Computed values

Calculations on Mg4Pd5Pt4 (I4/m) with r2SCAN yield a formation energy of -0.57 eV per atom.
With r2SCAN+U, we obtain for Na2NiZr(P2O7)2 (P1) a formation energy of -2.60 eV per atom.
Calculations on La7Ru2Ag2 (Cmmm) with r2SCAN yield a formation energy of -0.19 eV per atom.
With r2SCAN, we obtain for TiCu6Zn5 (Cmmm) a formation energy of -0.10 eV per atom.
Calculations on LaBiS (I4/mmm) with r2SCAN+rVV10 yield a formation energy of -1.72 eV per atom.
Calculations on Ba2Rh5Sn4 (Fmmm) with r2SCAN yield a formation energy of -0.60 eV per atom.
With r2SCAN+rVV10, we obtain for BaCaBi3 (Pnna) a formation energy of -0.85 eV per atom.
With r2SCAN, we obtain for Mg8Au6Al (R-3) a formation energy of -0.54 eV per atom.
Calculations on NiPd4Cu (P4/mmm) with r2SCAN yield a formation energy of -0.05 eV per atom.
Calculations on K5NpS6 (C2/m) with r2SCAN+rVV10 yield a formation energy of -1.32 eV per atom.
With r2SCAN, we obtain for UPtGa (P-62m) a formation energy of -0.85 eV per atom.
With r2SCAN+U, we obtain for Ba2Mn2O5 (Imma) a formation energy of -2.48 eV per atom.